Computed values

| compound | space group | case | theory | remark | result | experiment |
|---|---|---|---|---|---|---|
| Ga2Al3P5 (gallium aluminum phosphide) | #160 | (11-20) face, 7.7 Å film | TPSS | - | E_vac − E_VBM 5.63 eV | - |
| intermetallic CaPtGa | #187 | neutral platinum vacancy, 36-atom cell | HISS | - | density of states within about 0.4 eV of the Fermi energy 0.449 states/eV per atom | - |
| PdZrMoSe6 | Cm | neutral Pd interstitial, 27-atom cell | DFT (LDA) | - | density of states within about 0.4 eV of the Fermi energy 0.356 states/eV per atom | - |
| Cd2Zn2Se3Te | #6 | thallium substitutional on cadmium (next to 4 Se), 25% Tl | DFT-HSE06 | - | computed largest gap near E_F 0.342 eV; computed HOMO-LUMO gap 0.000 eV | - |
| Pb2CdS3 (lead cadmium sulfide) | #71 | (001) face, 18.2 Å film | LAK | - | E_vac − E_VBM 4.53 eV | - |
| intermetallic Mn3Ga2Al2 | #12 | - | N12 | - | density of states within about 0.2 eV of the Fermi energy 0.607 states/eV per atom; spin polarization near E_F -21.95 %; maximum local spin moment 2.484 μ_B | - |
| hexagonal close-packed aluminium(10-11) | - | 15.3 Å film | DFT-PBEsol | - | surface energy per unit area 0.98 J m-2 | Al (Fm-3m): mean surface energy = 1.14 J/m² (in ultra high vacuum or helium) |
| intermetallic SrIr2In2(100) | #129 | 9.0 Å film | PET-MAD-S 1.6 (machine-learned potential) | - | surface energy per unit area 0.84 J m-2 | - |
| ScWF6 (scandium tungsten fluoride) | #225 | tantalum substitutional on tungsten, 1 in 4 | DFT (LDA) | doubtful: it includes the strain energy of another functional's geometry | ΔE_sub -3.13 eV | - |
| intermetallic Ag4Al(101) | #87 | 10.2 Å film | r2SCAN+D4 | doubtful | density of states within about 0.2 eV of the Fermi energy 0.324 states/eV per atom | - |
| SrPd2InSn | - | (100) film, about 9 Å thick (on the ordered crystal's own axes), with Ge for the outermost Sn | DFT-PBEsol | - | computed band gap E_g 0.00 eV | - |
| BaFeP | P4/nmm | (100) surface, 13.3 Å film | PET-OMat-S (machine-learned potential) | - | surface energy per unit area 0.70 J m-2 | - |
| Na2CoSnO4 (sodium cobalt tin oxide) | #10 | bismuth substitutional on tin, 1 in 4 | DFT (LDA) | - | net spin magnetic moment per cell 13 μ_B; maximum local spin moment 2.594 μ_B | - |
| intermetallic Au12CuIn3 | #38 | neutral gold vacancy (site 1 of 7), 32-atom cell, from the pure elements | PET-OMAD-S (machine-learned potential) | - | E_f 0.62 eV | - |
| Ba2Pd4SbBi3 | C222 | - | DFT (LDA) | - | density of states within about 0.4 eV of the Fermi energy 0.521 states/eV per atom | - |
| Fr2Se (francium selenide) | - | (110)-oriented film, about 15 Å thick, with Cs for the outermost Fr | TM | - | EA 1.82 eV | - |